Simulation summary

* ZnSbS3 (space group C2/m): optB86b-vdW (remark: doubtful: it includes the strain energy of another functional's geometry) E_form -0.30 eV per atom
* Ni6InSb (space group No. 187): r²SCAN-L cell volume per atom 12.8 Å3/atom
* ordered Al0.6Ga0.4P0.2As0.8 (space group No. 44): GFN1-xTB (tight binding) (remark: without LO-TO splitting) top zone-centre optical mode 383 1/cm
* Cd3In2GaP3Se3 (space group Cm), +1.6% biaxial strain in the (010) plane: DFT (r2SCAN) energy relative to the unstrained structure 4.804 meV atom⁻¹, mean in-plane stress σ∥ (positive = tensile) 1.827 GPa
* Ta2FeCoNi4 (space group No. 65): PET-OMat-S (machine-learned potential) (remark: without LO-TO splitting) top zone-centre optical mode 254 1/cm
* AuAl6Si2 (space group No. 189): MACE-MPA-0 (machine-learned potential) cell volume per atom 16.8 Å3/atom
* ordered Hf0.5Zr0.5TaSi (space group No. 8): PET-MAD-S 1.6 (machine-learned potential) E_form -0.69 eV per atom
* KGaO2 (space group No. 194): AM05 (remark: doubtful) hole effective mass (harmonic mean over directions) 1.520 m_e
* CdI2-type SnSe2, +2.25% strain applied along the [1-100] axis: rVV10 (remark: without LO-TO splitting) top zone-centre optical mode 215 1/cm
* ZrNiSn (space group No. 186): MACE-MPA-0 (machine-learned potential) (remark: without LO-TO splitting) top zone-centre optical mode 216 1/cm
* ordered Ge0.75Si0.25 (space group No. 156), biaxially strained by +1% in the (0001) plane: AM05 theoretical E_gap 0.00 eV
* Nb4MoC2N3 (space group No. 187): MACE-MPA-0 (machine-learned potential) bulk modulus B0 389 GPa